Simulation summary

Formula & Space group & Case & Theory & Remark & Result \\
\hline
CoSn & P63/mmc & - & DFT-PBEsol & - & volume 16 Å³ per atom \\
La3MnGaS7 & P63 & - & DFT (LDA) & not the ground state & net moment 0.4 μB per atom \\
V$_{2}$CaO$_{6}$ & C2/m & S dopant on an O site (S$_{O}$) (site 1 of 3), sublattice concentration 1/36 & DFT (r2SCAN) & - & computed widest gap near the Fermi level 2.303 eV; computed gap between filled and empty levels 2.303 eV \\
Zr3FeSi3 & C2/m & - & DFT (r2SCAN) & - & lattice constant a 9.912 Å; lattice constant b 3.862 Å; lattice constant c 12.88 Å \\